froodite (PdBi2) (r2SCAN structure, axes b < c < a) was studied in PBEsol, where its Fermi velocity averaged over the Fermi surface equals 7.77 ×10⁵ m/s.